Computed values

## tetragonal RaTc$_2$P$_2$ in I4/mmm, no. 139
r²SCAN results
bandgap calculated with spin–orbit coupling (SOC): 0.00 eV

## PdGa6Ge2 in P-62m
r²SCAN results
mean Bader charge on palladium atoms: -0.94 e
mean Bader charge on gallium atoms: 0.32 e
mean Bader charge on germanium atoms: -0.49 e

## monoclinic C$_4$H$_{20}$MnN$_4$Te$_2$ in C2/c, no. 15
r²SCAN+rVV10 results
elastic stiffness constant C$_{44}$: 10.3 GPa
elastic stiffness constant C$_{55}$: 5.6 GPa
elastic stiffness constant C$_{66}$: 2.8 GPa
elastic stiffness constant C$_{15}$: 5.6 GPa
elastic stiffness constant C$_{25}$: -2.2 GPa
elastic stiffness constant C$_{35}$: -4.8 GPa

## monoclinic KGeH$_3$ in P2$_1$/m, no. 11
r²SCAN results
electric field gradient V$_{zz}$ at K: -0.72 ×10²¹ V/m²
η of the EFG at K: 0.09
size of the K NMR quadrupolar coupling C$_Q$: 1.05 MHz
maximum potassium nuclear quadrupole resonance (NQR) frequency: 0.524 MHz
electric field gradient V$_{zz}$ at Ge: -14.6 ×10²¹ V/m²
η of the EFG at Ge: 0.08

## Y3Mg3ZnGa2 in P-62m
r²SCAN results
real part of the dielectric function at 633 nm: -1.8
imaginary part of the dielectric constant at a wavelength of 633 nm: 24

## KVBr4 in P-1
r²SCAN+U+rVV10 results
average volume per atom: 29.9 Å^3/atom

## rhombohedral MgGaAlGe in R3m, no. 160
r²SCAN results
mean Bader charge on magnesium atoms: 1.56 e
mean Bader charge on gallium atoms: -1.13 e
mean Bader charge on aluminum atoms: 1.43 e
mean Bader charge on germanium atoms: -1.86 e

## Sr5SiSb2 in Pnma
r²SCAN+rVV10 results
average volume per atom: 35.5 Å^3/atom

## triclinic Mn$_{15}$O$_{28}$ in P$\bar{1}$, no. 2
r²SCAN+U results
electron effective mass m$_n$* (density of states): 2.9 m_0
electron effective density of states (Nc) at room temperature: 1.2e+20 per cm³
E(next same-spin CB) − E(lowest CB): 0.12 eV
separation between the spin-up and spin-down conduction band minima: 0.84 eV
hole effective mass: 10 m_0
m$_{dh}$*: 6.4 m_0

## elpasolite Cs$_2$NaPuCl$_6$
r²SCAN+U results
Cs 5p PDOS per atom integrated over occupied states: 6.0
normalized first moment of the occupied Cs 5p projected density of states about the VBM: -7.77 eV
Pu 6d PDOS per atom integrated over occupied states: 1.9
Pu 5f PDOS per atom integrated over occupied states: 5.3
normalized first moment of the occupied Pu 5f projected density of states about the VBM: -0.54 eV
Cl 3p PDOS per atom integrated over occupied states: 5.6

## orthorhombic La$_4$ZnGaO in Cmcm, no. 63
r²SCAN results
ΔH$_f$: -1.12 eV atom⁻¹

## monoclinic Sr$_2$Au$_8$Bi in C2/m, no. 12
r²SCAN results
Au–Au nearest-neighbor distance: 2.83 Å
Au–Bi nearest-neighbor distance: 2.95 Å
Sr–Au nearest-neighbor distance: 3.18 Å

## trigonal CaHf(PO$_4$)$_2$ in P$\bar{3}$m1, no. 164
r²SCAN results
electron mass m* in the basal (ab) plane: 0.65 m_0
electron m* (∥ c): 0.90 m_0

## orthorhombic MnPt$_4$Zn$_5$ in Pmma, no. 51
r²SCAN results
Mn 3d PDOS per atom integrated over occupied states: 5.7
normalized first moment of the occupied Mn 3d projected density of states about E$_F$: -3.34 eV
Pt 5d PDOS per atom integrated over occupied states: 9.3
normalized first moment of the occupied Pt 5d projected density of states about E$_F$: -3.40 eV
Zn 3d PDOS per atom integrated over occupied states: 10
normalized first moment of the occupied Zn 3d projected density of states about E$_F$: -7.51 eV

## La3CrS6 in Pnnm
r²SCAN results
average volume per atom: 22.7 Å^3/atom

## orthorhombic SrSi in Pnma, no. 62
r²SCAN results
Si–Si nearest-neighbor distance: 2.48 Å
Sr–Si nearest-neighbor distance: 3.26 Å